First-principles data

the study of a defect in HSE06 (with r2SCAN's lattice and size correction) run on ScAlTiO5 (space group Pnma), substitutional As on the Ti site finished: HSE06 arsenic donor ionization energy = 1.68 eV, HSE06 acceptor ionisation energy of the defect, measured from the top of the valence band = 3.18 eV, min(ET − EV, EC − ET) for the deepest defect level in HSE06 = 1.68 eV